Calculated properties

free-standing (001) slab of monoclinic (P21/c) ZrO₂ with 6 cation layers, 2×1 cell, bare, 1 Mg_Zr + 1 V_O per 54 Å² cell, dopants in the second cation layer | r2SCAN+rVV10 (remark: not checked against measurements) | Mg substitution energy, rocksalt MgO consumed and monoclinic ZrO₂ produced 1.000 eV per Mg | doping-induced change in the vacuum level difference (dopant-side surface minus opposite surface) -0.12 eV
niobium nitride (#225), stretched along [111] with all other stress components relaxed to a constant 2 GPa hydrostatic tension, stress and strain in excess of their hydrostatic values | r2SCAN (remark: not checked against measurements; in r2SCAN the structure is unstable, or nearly so, even before it's strained; another distortion may set in much earlier; earlier instabilities weren't tested) | ideal tensile strength (first maximum of the true stress) 98.8 GPa | engineering strain corresponding to the ideal tensile strength 50 %
SiO₂/Si₃N₄, N atom (bonded to 3 Si at 1.72 to 1.79 Å; 3.2 Å from the defect's centre; 0.9 Å into the amorphous SiO2 from the interface) at an N vacancy with added Cl (charge +2; 1.9 Å into the amorphous SiO2 from the interface) in a stack | PBEsol ΔSCF on HSE06 geometries (remark: atoms' shifts narrowly missed their lab check; one small model of the interface; atoms move off their sites; includes this model's interface dipole) | N 1s core-level shift with respect to the mean binding energy in the interior of a-Si₃N₄ without the defect 2.22 eV | N 1s initial-state shift with respect to the average binding energy in the interior of the amorphous Si₃N₄ without the defect 1.99 eV | N 1s binding energy shift arising from final-state effects, relative to the average line inside the amorphous Si₃N₄ in the absence of the defect 0.23 eV
dimer-reconstructed Ge(100)-(2×1) surface with each dimer atom capped by one Br, etch step (*Ge)2GeBr2 + Br(g) → (*Ge)GeBr3 + *Ge• (Br• breaking the Ge-Ge back bond; once the site has reacted with 1 Br2), lateral cell area of 1.28 nm² | HSE06-D3(BJ)//r2SCAN+rVV10 with a ωB97M-V cluster correction (remark: not checked against measurements; includes the strain of a crowded layer; one ligand starts as a bridge to another atom; other bonds change too; without the halogen atom's spin-orbit coupling) | reaction energy relative to the separated reactants -0.59 eV
silanol-terminated SiO₂ (α-cristobalite, (101) face) with 4.9 single ≡Si–OH sites per nm², C atom (in C4H12NO3Si; bonded to 2 H, N and C; one of 2 alike) of the adsorbed product of the step O-SiH2(NEt2)* + O3 → O-SiH(NEt2)(OOOH)* (earlier: SiH2(NEt2)2 binds at O-H and loses NEt2 as HNEt2), θ = 0.61 nm⁻² | HSE06 ΔSCF on r2SCAN+rVV10 geometries (remark: not checked against measurements; the product may have lower forms) | C 1s binding energy shift relative to gas-phase SiH2[N(C2H5)2]2 (C bonded to 2 H, N and C) 0.01 eV
molybdenum (#229), interstitial-substitutional O-P pair (P on the Mo site), 108-atom host supercell, defects separated by 2.81 Å, no host atom adjacent to both, 5 molybdenum atoms next to the oxygen | RPBE on rescaled r2SCAN geometries (remark: not checked against measurements; the interaction reaches far, so further shells and periodic images may matter) | pair binding energy (positive when binding is favorable) 0.652 eV
hydroxylated wz-ZnO(0001) (5.6 μ-OH nm⁻²), surface O atom (bonded to Zn, and to In of the adsorbate; accepting an H bond from O; 0.6 Å above the adsorbate-free surface's top heavy atom) beside the adsorbed product of the step O-In(NMe2)2* + H2O → O-In(NMe2)(OH)* + HNMe2 (earlier: In(NMe2)3 monomer binds at O-H and loses NMe2 as HNMe2), θ = 0.92 nm⁻² | r2SCAN ΔSCF on r2SCAN+rVV10 geometries (remark: its lab check passed, but had no case like this; the slab has an unscreened polarization field; the product may have lower forms) | final-state (screening) contribution to the O 1s binding energy shift from the substrate line 0.00 eV
amorphous In-Ga-Zn oxide (In:Ga:Zn = 3:1:2), O atom (neighbours Zn at 1.95 Å (which has 4 O), Zn at 2.14 Å (4 O), In at 2.16 Å (5 O), In at 2.25 Å (5 O); 2.63 Å from the defect) at an O vacancy (charge 0; the missing O was bonded to 1 In and 3 Zn; nearest metals In at 1.7 Å, Zn at 2.0 Å, Zn at 2.3 Å, Zn at 2.5 Å and Zn at 3.4 Å) | LAK with a full core hole on r2SCAN geometries (remark: such values missed their lab check; a learned potential made the glass; it may ionize in a larger cell) | E_onset(with defect) − E_onset(without defect) for the same atom's O K-edge absorption 0.01 eV | O K-edge NEXAFS centroid shift referenced to the same atom without the defect 0.11 eV
bare (0001) face of alpha-phase Al₂O₃, reaction AlCl3(NMe3)* + 3 H* (on O) → Al vacancy holding 3 H + AlCl3(NMe3)(g) at a top Al atom (originally bonded to 3 O), lateral cell area of 1.37 nm² | rev-vdW-DF2//r2SCAN+rVV10 (remark: not checked against measurements; a state may be metastable) | energy to desorb the etch product 2.12 eV
silicon (#227), gold replacing silicon at the Shockley partial of 90° character, Burgers vector 1/6⟨112⟩, line along ⟨110⟩, glide plane (111), core structure: glide set, with the single-period reconstruction, one defect per 15.4 Å of line | dielectric-dependent r2SCAN hybrid on r2SCAN geometries (remark: the same calculation in r2SCAN missed its lab check; may be wrong, to judge by measurements) | segregation energy to the dislocation for charge state 0, sign chosen so that positive means attraction 1.52 eV
o-hafnium oxide (#29), titanium-for-hafnium substitution adjacent to a silicon-for-hafnium substitution, charge +1, spin 1/2, about C1 symmetry, nucleus: Hf with 7 O at 2.08 to 2.25 Å, 3.64 Å from the atom with the most spin | HSE06 (remark: a lower, rearranged state exists; the electron may be partly the host's own; the isotropic part lacks core polarization) | smallest-magnitude principal value of the ¹⁷⁷Hf hyperfine tensor -6.48 MHz | ¹⁷⁷Hf principal hyperfine coupling constant (middle by magnitude) -6.92 MHz | hafnium-177 hyperfine interaction tensor eigenvalue farthest from zero -7.20 MHz
gas-phase reaction La(OMe)3 → LaH(OMe)2 + HCHO | transition-state theory on CCSD(T)//PBE0-D3(BJ) (remark: not checked against measurements; the saddle lies below the separated products; a lower saddle may have been missed) | log10(k∞/s⁻¹) at 400 °C -2.0